## fluorine-modified silicon (100) (starting surface: clean, p(2×2) asymmetric dimers, amount added: 3.4 atoms/nm²), recoil ejection of F from the surface, primary knock-on atom F in the topmost position, 1 F–Si bond to the slab, directed along the normal toward vacuum, 1.18 nm² cell, 0 K
r²SCAN+rVV10 on r²SCAN geometries results
remark: the same calculation in r2SCAN missed its lab check on differences between elements' cohesive energies
vertical dissociation energy for removing a neutral fluorine atom at fixed geometry: 5.78 eV

## α-cristobalite SiO2(101) with 4.9 Si-CH3 per nm², recoil ejection of O from the surface, O atom 2.45 Å below the topmost atom, with 2 O-Si bonds to the surface, recoil along the outward surface normal, 1.63 nm² cell, 0 K
PBEsol on r²SCAN geometries results
remark: not checked against measurements
vertical dissociation energy for removing a neutral oxygen atom at fixed geometry: 9.70 eV

## (0001)-oriented beta-Si$_{3}$N$_{4}$ with 6.0 NH$_{2}$ plus 6.0 NH per nm² of surface, recoil ejection of Si(NH2) from the surface, surface-normal impulse toward the vacuum on all of Si(NH$_{2}$), linked to the slab by 3 Si–N bonds, its Si located 2.27 Å below the uppermost atom, 1.50 nm² cell at 0 K
PBEsol on r²SCAN geometries results
remark: not checked against measurements
single-point removal energy of neutral Si(NH$_{2}$) with no geometry optimization: 12.95 eV

## Si0.5Ge0.5(100)-(2×1), with one Cl on each dimer atom, recoil ejection of SiCl from the surface, kick along the outward normal to the group SiCl as a whole, which has 3 Si-Ge bonds to the surface and whose Si lies 2.03 Å below the highest atom, 1.22 nm² cell at 0 K
RPBE on r²SCAN geometries results
remark: not checked against measurements
single-point removal energy of neutral SiCl with no geometry optimization: 4.58 eV

## rearranged form of bare β-Ga2O3(010), recoil ejection of O from the surface, outermost O atom with 2 O-Ga bonds to the surface, recoil along the outward surface normal, 1.37 nm² cell, 0 K
r²SCAN+rVV10 on r²SCAN geometries results
remark: not checked against measurements
vertical dissociation energy for removing a neutral oxygen atom at fixed geometry: 6.38 eV

## bare α-Al2O3(0001), recoil ejection of Al from the surface, Al atom 1.01 Å below the topmost atom, with 6 Al-O bonds to the surface, recoil along the outward surface normal, 1.37 nm² cell, 0 K
PBEsol on r²SCAN geometries results
remark: not checked against measurements
vertical dissociation energy for removing a neutral aluminum atom at fixed geometry: 16.45 eV

## amorphous Si2N2O with 1.7 NH2, 3.4 OH and 3.4 NH per nm², recoil ejection of OH from the surface, entire OH fragment knocked perpendicularly away from the surface, initially held by 1 O–Si bond with its O atom 1.02 Å lower than the highest atom, lateral cell area 1.18 nm², 0 K
HSE06 on r²SCAN geometries results
remark: not checked against measurements; a learned potential made the glass
single-point removal energy of neutral OH with no geometry optimization: 5.93 eV

## initially bare TiN(100), then modified (N replaced by O: 8.4 per nm²), recoil ejection of O from the surface, O atom 0.18 Å below the topmost atom, with 5 O-Ti bonds to the surface, recoil along the outward surface normal, 0.71 nm² cell, 0 K
PBEsol on r²SCAN geometries results
remark: not checked against measurements
vertical dissociation energy for removing a neutral oxygen atom at fixed geometry: 8.89 eV

## adsorbate-free buckled-dimer Ge(100)-p(2×2) surface, recoil ejection of Ge from the surface, kick along the outward normal to the Ge atom, which has 4 Ge-Ge bonds to the surface and lies 1.62 Å below the highest atom, 1.28 nm² cell at 0 K
HSE06 on r²SCAN geometries results
remark: the same calculation in r2SCAN missed its lab check on differences between elements' cohesive energies
vertical dissociation energy for removing a neutral germanium atom at fixed geometry: 6.75 eV

## bare wurtzite ZnO(10-10), recoil ejection of O from the surface, outermost O atom with 3 O-Zn bonds to the surface, recoil along the outward surface normal, 1.34 nm² cell, 0 K
HSE06 on r²SCAN geometries results
remark: not checked against measurements
vertical dissociation energy for removing a neutral oxygen atom at fixed geometry: 6.00 eV

## bare Pd(110), recoil ejection of Pd from the surface, kick along the outward normal to the Pd atom, which has 7 Pd-Pd bonds to the surface and is outermost, 0.86 nm² cell at 0 K
r2SCAN meta-GGA results
remark: this method missed its lab check on differences between elements' cohesive energies; r2SCAN probably overstates the slab's magnetism
vertical dissociation energy for removing a neutral palladium atom at fixed geometry: 4.57 eV

## Cl/Cu(110) at a coverage of 8.4 atoms/nm², recoil ejection of Cl from the surface, outermost Cl atom with 2 Cl-Cu bonds to the surface, recoil along the outward surface normal, 0.72 nm² cell, 0 K
RPBE on r²SCAN geometries results
remark: the same calculation in r2SCAN missed its lab check on differences between elements' cohesive energies
vertical dissociation energy for removing a neutral chlorine atom at fixed geometry: 2.86 eV

## monolayer of MoS2, then modified (S replaced by O: 2.9 per nm²), recoil ejection of MoO from the surface, kick along the outward normal to the group MoO as a whole with ligands that it shared with its neighbours, which has 4 Mo-S, 1 Mo-O and 2 O-Mo bonds to the surface and whose Mo lies 1.66 Å below the highest atom, 1.40 nm² cell at 0 K
HSE06 on r²SCAN geometries results
remark: not checked against measurements
single-point removal energy of neutral MoO with no geometry optimization: 15.38 eV

## initially bare monoclinic HfO2(-111), then modified (O replaced by 2 F: 5.3 per nm²), recoil ejection of HfF from the surface, kick along the outward normal to the group HfF as a whole, which has 3 Hf-O and 4 Hf-F bonds to the surface and whose Hf lies 1.86 Å below the highest atom, 1.31 nm² cell at 0 K
PBEsol on r²SCAN geometries results
remark: not checked against measurements
single-point removal energy of neutral HfF with no geometry optimization: 20.13 eV

## Br/Mo(110) at a coverage of 4.8 atoms/nm², recoil ejection of Br from the surface, outermost Br atom with 3 Br-Mo bonds to the surface, recoil along the outward surface normal, 0.84 nm² cell, 0 K
r2SCAN meta-GGA results
remark: this method missed its lab check on differences between elements' cohesive energies
vertical dissociation energy for removing a neutral bromine atom at fixed geometry: 4.09 eV

## F/W(110) at a coverage of 10.6 atoms/nm², recoil ejection of F from the surface, outermost F atom with 2 F-W bonds to the surface, recoil along the outward surface normal, 0.85 nm² cell, 0 K
r2SCAN meta-GGA results
remark: this method missed its lab check on differences between elements' cohesive energies
vertical dissociation energy for removing a neutral fluorine atom at fixed geometry: 5.30 eV

## hydroxylated monoclinic ZrO2(-111), with 4.5 bridging OH per nm², recoil ejection of OH from the surface, kick along the outward normal to the group OH as a whole, which has 2 O-Zr bonds to the surface and whose O lies 0.39 Å below the highest atom, 1.33 nm² cell at 0 K
HSE06 on r²SCAN geometries results
remark: not checked against measurements
single-point removal energy of neutral OH with no geometry optimization: 5.50 eV

## monolayer of MoSe2, recoil ejection of Se from the surface, kick along the outward normal to the Se atom, which has 3 Se-Mo bonds to the surface and is outermost, 1.51 nm² cell at 0 K
HSE06 on r²SCAN geometries results
remark: not checked against measurements
vertical dissociation energy for removing a neutral selenium atom at fixed geometry: 5.69 eV